Computed values

HfZrCN (space group R3m), -1.5% biaxial strain in the (0001) plane by PBEsol -> calculated band gap 0.00 eV